HSE06 predicts that the (10-10) surface of La3Pt2NiIn3 (P-62m) (13.1 Å film) has a theoretical band gap E_g of 0.00 eV.
HSE06 predicts that the neutral iron vacancy in clinopyroxene NaFeGe2O6 (40-atom host supercell, chemical potentials taken from the elemental phases) (remark: not the ground state; doubtful: it includes the strain energy of another functional's geometry) has a ΔE_f of 10.21 eV.
r2SCAN50 predicts that a neutral C vacancy (site 2 of 2) in GeC (P2/m) (32-atom cell) (remark: doubtful: the moment doesn't fit the electron count, so bands are partly filled on this k-mesh) has a theoretical electronic gap between occupied and empty levels of 0.000 eV, a total spin moment m_s of the cell of 0.750 μB and a highest spin moment of any atom of 0.352 μB.
HSE12s predicts that GeSiCSn (010) (Pmm2) (13.2 Å thick film) has a theoretical band gap E_g of 0.00 eV.
r2SCAN predicts that a neutral Al vacancy in LaInAl (Pnma) (24-atom cell) has a density of states within about 0.4 eV of the Fermi energy of 0.674 states/eV per atom.
LDA gives LiRhS2 (10-10) (P-3m1) (12.4 Å thick film) an EA of 5.32 eV.
LDA gives a silicon-on-arsenic substitution in Ga4NP2As (P-4m2) (1-in-4 replacement) (remark: doubtful) a total spin moment m_s of the cell of 0.001 μB and a highest spin moment of any atom of 0.000 μB.
r2SCAN gives CuGa2AsSe2 (110) (Cmc21) (11.9 Å thick film) a surface energy σ of 0.36 J/m^2.
r2SCAN predicts that a neutral Ir vacancy (6-fold site) in Ir3Ni5Si8 (Cm) (32-atom cell) has an average displacement of first-nearest-neighbor atoms away from the defect site of -0.116 Å and a maximum host-atom displacement Δr_max of 0.209 Å.
SevenNet-0 (machine-learned potential) gives the (11-20) surface of NiCuSn6 (R-3) (9.3 Å film) a surface energy σ of 0.51 J/m^2.
PBEsol predicts that an iridium-on-platinum substitution in RhPt3Al4 (R3) (1-in-12 replacement) has a density of states within about 0.4 eV of the Fermi energy of 0.428 states/eV per atom.
BEEF-vdW gives Ca4MgAg5 (P4/mmm) a density of states within about 0.4 eV of the Fermi energy of 0.568 states/eV per atom.
HSE06 gives Zn3STe2 (010) (Imm2) (12.4 Å thick film) a surface energy σ of 0.25 J/m^2.
PBEsol+D3(BJ) predicts that a sheet of Ga2SeS (Pm) (2 layers) has an E_vac − E_VBM of 5.67 eV.
LDA predicts that Ba3Mn2WO9 (P-3m1) has a highest spin moment of any atom of 3.519 μB.
r2SCAN+rVV10 predicts that a tin-on-vanadium substitution (site 6 of 6) in MgV2O4 (P3m1) (1-in-12 replacement) has a ΔE_sub of 3.25 eV.
HISS gives NbV3Mo2Si4 (Amm2) a theoretical band gap E_g of 0.00 eV.
r2SCAN gives a (100)-oriented film of CaZn2GaSi (thickness ≈ 8 Å, indices referred to the ordered cell, Ba substituted for the outermost Ca) a density of states within about 0.2 eV of the Fermi energy of 0.295 states/eV per atom.
WC predicts that TaNbPd12Zn2 (I4/mmm) has a density of states within about 0.4 eV of the Fermi energy of 0.502 states/eV per atom.
PBEsol predicts that kyanite (Al2SiO5) (P-1) has an E_f of -3.05 eV/atom. When it is measured, the formation enthalpy is -2594.2 kJ/mol (kyanite, 298 K, assessed for consistency with phase equilibria).
PBEsol predicts that Hf4RuZn3 (110) (P4/mmm) (6.9 Å thick film) has a density of states within about 0.2 eV of the Fermi energy of 0.983 states/eV per atom.
HSE06 predicts that the neutral oxygen vacancy (site 5 of 5) in K2N2O5 (P1) (54 atoms/cell) has a theoretical electronic gap between occupied and empty levels of 2.321 eV, a total spin moment m_s of the cell of 2 μB and a highest spin moment of any atom of 0.909 μB.
r2SCAN+rVV10 predicts that the neutral sulfur vacancy (4-fold site) in CdSn2S3 (Imm2) (30-atom host supercell, chemical potentials taken from the elemental phases) has a ΔE_f of 2.57 eV.
SevenNet-0 (machine-learned potential) predicts that ordered Sn0.4Ge0.3Si0.3 (Imm2) has a VRH shear modulus G of 14.33 GPa, a Hill Young's modulus E_H of 39.26 GPa, a ν_VRH of 0.370 and an empirical Vickers hardness estimate of 2.164 GPa.
MACE-MPA-0 (machine-learned potential) predicts that ordered Ga0.8Al0.2As (Cm) has a volume of 23.6 Å^3/atom.
PET-OMat-S (machine-learned potential) predicts that a lead-on-tantalum substitution in Ba2LaTaO6 (C2/m) (1-in-4 replacement) has a ΔE_sub of 8.38 eV.
HSE06+D3 predicts that a sheet of Hf2TiS5Se (Cm) (3 layers) has an EA of 5.27 eV.
HSE06 predicts that the (110) surface of Fe3PtNi2 (P4/mmm) (7.3 Å film) has a vacuum work function of 4.55 eV.
rev-vdW-DF2 gives HfSnS2Te2 (P3m1) a density of states within about 0.4 eV of the Fermi energy of 0.347 states/eV per atom.
PBEsol predicts that a (10-10)-oriented film of MgZn2O3 (approximately 10 Å thick, {211} in cubic notation, with tin replacing the outermost zinc) has a theoretical smallest direct gap of 1.321 eV.
HSE12s gives TiNb3C2N2 (R3m) a density of states within about 0.4 eV of the Fermi energy of 0.247 states/eV per atom.
PBEsol gives Mg4Zn2Cd2TeSSe6 (Cm) a volume of 25.9 Å^3/atom.